Computed values

According to LC-ωPBE-D3(BJ)/SMD//B3LYP-D4, Ge-Ge bond scission by HF(aq) in GeH(GeH3)(SiH3)-GeH3 (a molecular model of SiGe) (3 additional explicit water molecules, 1 M etchant, direct pathway without adduct formation) (remark: this method missed its lab check; the change with temperature is unreliable; ωB97M-V's barriers for Ge and SiGe are far above those from measured etch rates) has a log₁₀(k_TST/s⁻¹) per bond (80 °C, [etchant] = 1 M) of -14.8.
At the PBE0-D3(BJ)/SMD//B3LYP-D4 level, the aqueous cleavage of the Ge-Sn bond of GeF3-SnH3 (a cluster model of GeSn) by OH⁻ (3 further explicit waters, etchant at 1 mol/L, associative path) (remark: this method missed its lab check; the change with temperature is unreliable) shows a log₁₀(k_TST/s⁻¹) per bond (80 °C, [etchant] = 1 M) of -2.2.
According to LC-ωPBE-D3(BJ)/SMD//B3LYP-D4, the aqueous cleavage of the Si-H bond of Si(OSiH3)3-H (a cluster model of silicon's native oxide) by HO2⁻ (keeping its O-O bond) (explicit solvation by 3 further H2O, 1 mol dm⁻³ etchant, by an associative mechanism) (remark: this method missed its lab check; the change with temperature is unreliable) has a log₁₀(k_TST/s⁻¹) per bond (80 °C, [etchant] = 1 M) of 3.6.
At the r2SCAN-D4/SMD//B3LYP-D4 level, the aqueous Si(OSiH3)3-OSiH3 + OH⁻ reaction (Si–O cleavage, SiO2 cluster model) (explicit solvation by 3 further H2O, 1 mol dm⁻³ etchant, by an associative mechanism) (remark: this method missed its lab check; the change with temperature is unreliable) shows a log₁₀(k_TST/s⁻¹) per bond (80 °C, [etchant] = 1 M) of 3.2.
At the PBE0-D3(BJ)/SMD//B3LYP-D4 level, the aqueous Ge(SiH3)F2-SiH3 + F⁻ reaction (Ge–Si cleavage, SiGe cluster model) (explicit solvation by 3 further H2O, 1 mol dm⁻³ etchant, by an associative mechanism) (remark: this method missed its lab check; the change with temperature is unreliable; B3LYP-D4 and ωB97M-V disagree, so the saddle may be misplaced; ωB97M-V's barriers for Ge and SiGe are far above those from measured etch rates) shows a log₁₀(k_TST/s⁻¹) per bond (80 °C, [etchant] = 1 M) of -8.9.
According to LC-ωPBE-D3(BJ)/SMD//B3LYP-D4, the aqueous cleavage of the Si-Si bond of SiH(SiH3)2-SiH3 (a cluster model of silicon) by HF2⁻ (3 further explicit waters, etchant at 1 mol/L, associative path) (remark: this method missed its lab check; the change with temperature is unreliable) has a log₁₀(k_TST/s⁻¹) per bond (80 °C, [etchant] = 1 M) of -7.2.
According to ωB97M-V/C-PCM//B3LYP-D4, the scission of the Si-N bond of Si(OH)3-NH2 (a Si3N4 model cluster) by H2PO4⁻ in aqueous solution (explicit solvation by 3 further H2O, 1 mol dm⁻³ etchant, by an associative mechanism) (remark: this method missed its lab check; the change with temperature is unreliable; ωB97M-V's Si-N barriers are far below those from measured etch rates) has a log₁₀(k_TST/s⁻¹) per bond (80 °C, [etchant] = 1 M) of 7.5 and a log₁₀(k_TST/s⁻¹) per bond (160 °C, [etchant] = 1 M) of 6.6.
At the PBE0-D3(BJ)/SMD//B3LYP-D4 level, the reaction of H3O⁺(aq) with the GaN model cluster Ga(OH)2(H2O)-NH2 that hydrolyzes the Ga–N bond (3 additional explicit water molecules, 1 M etchant, hydrolysis) (remark: this method missed its lab check; the change with temperature is unreliable; the metal has fewer neighbors than in many solids, so may react far more easily than its film; the metal may hold too few waters; ωB97M-V's barriers on metals are below measured ones) shows a log₁₀(k_TST/s⁻¹) per bond (80 °C, [etchant] = 1 M) of 5.5 and a log₁₀(k_TST/s⁻¹) per bond (160 °C, [etchant] = 1 M) of 5.0.
According to PBE0-D3(BJ)/SMD//B3LYP-D4, the attack of HF2⁻ on Si(OH)3-OHf(OH)3 (a cluster representing hafnium silicate) that breaks the Si–O bond in water (explicit solvation by 3 further H2O, 1 mol dm⁻³ etchant, by an associative mechanism) (remark: this method missed its lab check; the change with temperature is unreliable; the metal has fewer neighbors than in many solids, so may react far more easily than its film; the metal may hold too few waters; forms with a further bridge, which can be much lower, were left out) has a log₁₀(k_TST/s⁻¹) per bond (80 °C, [etchant] = 1 M) of 3.7.
At the r2SCAN-D4/SMD//B3LYP-D4 level, the aqueous cleavage of the Si-F bond of Si(OH)3-F by acid hydrolysis with H3O⁺ (3 further explicit waters, etchant at 1 mol/L, associative path) (remark: this method missed its lab check; the change with temperature is unreliable; probably too high, as the hydronium must stay beside the bond) shows a log₁₀(k_TST/s⁻¹) per bond (80 °C, [etchant] = 1 M) of -2.1 and a log₁₀(k_TST/s⁻¹) per bond (160 °C, [etchant] = 1 M) of -1.2.
At the ωB97M-V/C-PCM//B3LYP-D4 level, the reaction of Si(OH)3-NH2 (SiN cluster model) with liquid water to break the Si-N bond (microsolvated by 2 additional waters, in pure water, associative channel) (remark: this method missed its lab check; the change with temperature is unreliable; ωB97M-V's Si-N barriers are far below those from measured etch rates) shows a decadic logarithm of the Eyring–Polanyi rate per bond in s⁻¹ at 80 °C in neat water of 1.9 and a decadic logarithm of the Eyring–Polanyi rate per bond in s⁻¹ at 160 °C in neat water of 2.2.
According to ωB97M-V/C-PCM//B3LYP-D4, the scission by HF(aq) with CH3COOH(aq) of the Si–N bond in the Si(NH2)3-NHSiH3 cluster model of SiN_x (associative route in 1 M pre-associated etchant with 3 extra explicit solvent waters) (remark: this method missed its lab check; the change with temperature is unreliable; probably overstates the barrier, as another protonated group would leave first; ωB97M-V's Si-N barriers are far below those from measured etch rates) has a log10 of the pseudo-first-order Eyring rate constant per bond in s⁻¹ at 80 °C and 1 mol/L preassociated etchant of 8.3.
At the LC-ωPBE-D3(BJ)/SMD//B3LYP-D4 level, the aqueous cleavage of the Si-N bond of Si(NH2)3-NHBH2 (a cluster model of SiBN) by acid hydrolysis with H3O⁺ (3 further explicit waters, etchant at 1 mol/L, associative path) (remark: this method missed its lab check; the change with temperature is unreliable; probably overstates the barrier, as another protonated group would leave first; ωB97M-V's Si-N barriers are far below those from measured etch rates) shows a log₁₀(k_TST/s⁻¹) per bond (80 °C, [etchant] = 1 M) of -4.2 and a log₁₀(k_TST/s⁻¹) per bond (160 °C, [etchant] = 1 M) of -1.1.
At the ωB97M-V/C-PCM//B3LYP-D4 level, the aqueous cleavage of the Ga-P bond of GaCl2(H2O)-PH2 (a cluster model of GaP) by H3PO4 (3 further explicit waters, etchant at 1 mol/L, a path on which the metal first binds the new group) (remark: this method missed its lab check; the change with temperature is unreliable; the metal has fewer neighbors than in many solids, so may react far more easily than its film; the metal may hold too few waters; ωB97M-V's barriers on metals are below measured ones) shows a log₁₀(k_TST/s⁻¹) per bond (80 °C, [etchant] = 1 M) of 4.8 and a log₁₀(k_TST/s⁻¹) per bond (160 °C, [etchant] = 1 M) of 5.2.
At the r2SCAN-D4/SMD//B3LYP-D4 level, the aqueous cleavage of the Si-N bond of SiF3-NH2 (a cluster model of silicon nitride) by OH⁻ (3 further explicit waters, etchant at 1 mol/L, associative path) (remark: this method missed its lab check; the change with temperature is unreliable; ωB97M-V's Si-N barriers are far below those from measured etch rates) shows a log₁₀(k_TST/s⁻¹) per bond (80 °C, [etchant] = 1 M) of 6.2.
According to DLPNO-CCSD(T)/CBS//B3LYP-D4 plus ωB97M-V/SMD solvation, the aqueous cleavage of the Si-N bond of Si(NH2)3-NH2 (a cluster model of silicon nitride) by H2O2 (keeping its O-O bond) (explicit solvation by 3 further H2O, 1 mol dm⁻³ etchant, by an associative mechanism) (remark: this method missed its lab check; the change with temperature is unreliable; ωB97M-V's Si-N barriers are far below those from measured etch rates) has a log₁₀(k_TST/s⁻¹) per bond (80 °C, [etchant] = 1 M) of 2.7.
At the ωB97M-V/C-PCM//B3LYP-D4 level, the breaking of the silicon-silicon bond in Si(SiH3)(OH)2-SiH3 (a molecular model of silicon) by the HF2⁻ ion in water (explicit solvation by 3 further H2O, 1 mol dm⁻³ etchant, by an associative mechanism) (remark: this method missed its lab check; the change with temperature is unreliable) shows a log₁₀(k_TST/s⁻¹) per bond (80 °C, [etchant] = 1 M) of 4.6.
According to ωB97M-V/C-PCM//B3LYP-D4, the aqueous oxidation of the Ge-Sn bond of GeH2(OH)-SnH3 (a cluster model of GeSn) by HO2⁻ (3 further explicit waters, etchant at 1 mol/L, one-step oxidation) (remark: this method missed its lab check; the change with temperature is unreliable) has a log₁₀(k_TST/s⁻¹) per bond (80 °C, [etchant] = 1 M) of 4.4.
According to r2SCAN-D4/SMD//B3LYP-D4, the oxidation of SiH(SiH3)2–GeH3 (SiGe model cluster) at the Si–Ge bond by CH3COOOH(aq) (concerted oxidation with 3 additional explicit waters, etchant concentration 1 mol L⁻¹) (remark: this method missed its lab check; the change with temperature is unreliable; ωB97M-V's barriers for Ge and SiGe are far above those from measured etch rates) has a log₁₀(k_TST/s⁻¹) per bond (80 °C, [etchant] = 1 M) of -1.2.
At the PBE0-D3(BJ)/SMD//B3LYP-D4 level, the aqueous cleavage of the Si-O bond of SiH(OSiH3)2-OSiH3 (a cluster model of hydrogen silsesquioxane) by acid hydrolysis with H3O⁺ (explicit solvation by 3 further H2O, 1 mol dm⁻³ etchant, by an associative mechanism) (remark: this method missed its lab check; the change with temperature is unreliable; probably too high, as the hydronium must stay beside the bond) shows a log₁₀(k_TST/s⁻¹) per bond (80 °C, [etchant] = 1 M) of -2.0 and a log₁₀(k_TST/s⁻¹) per bond (160 °C, [etchant] = 1 M) of -1.2.
According to LC-ωPBE-D3(BJ)/SMD//B3LYP-D4, Hf-O bond scission by aqueous OH⁻ in HfF3-OSi(OH)3 (a model cluster for Hf silicate) (3 additional explicit water molecules, 1 M etchant, hydrolysis) (remark: this method missed its lab check; the change with temperature is unreliable; rough, as its top isn't a saddle; the metal has fewer neighbors than in many solids, so may react far more easily than its film; the metal may hold too few waters; ωB97M-V's barriers on metals are below measured ones; forms with a further bridge, which can be much lower, were left out) has a log₁₀(k_TST/s⁻¹) per bond (80 °C, [etchant] = 1 M) of 4.6.
At the r2SCAN-D4/SMD//B3LYP-D4 level, the cleavage of the Si–C bond in Si(OH)F2-CH2SiH3 (model cluster for SiC or SiCO) by aqueous F⁻ (explicit solvation by 3 further H2O, 1 mol dm⁻³ etchant, by an associative mechanism) (remark: this method missed its lab check; the change with temperature is unreliable) shows a log₁₀(k_TST/s⁻¹) per bond (80 °C, [etchant] = 1 M) of -6.9.
According to PBE0-D3(BJ)/SMD//B3LYP-D4, the hydrolytic cleavage in water of the germanium–hydrogen bond of germanium modeled as a GeH(GeH3)2–H cluster (4 additional explicit water molecules, pure water, direct pathway without an adduct) (remark: this method missed its lab check; the change with temperature is unreliable; ωB97M-V's barriers for Ge and SiGe are far above those from measured etch rates) has a decadic logarithm of the Eyring–Polanyi rate per bond in s⁻¹ at 80 °C in neat water of -15.1 and a decadic logarithm of the Eyring–Polanyi rate per bond in s⁻¹ at 160 °C in neat water of -11.8.
According to ωB97M-V/C-PCM//B3LYP-D4, solution-phase Ge–H scission by HF (germanium model cluster GeH(GeH3)2–H, water as solvent) (6 additional explicit water molecules, 1 M etchant, direct pathway without adduct formation) (remark: this method missed its lab check; the change with temperature is unreliable; ωB97M-V's barriers for Ge and SiGe are far above those from measured etch rates) has a log₁₀(k_TST/s⁻¹) per bond (80 °C, [etchant] = 1 M) of -11.2.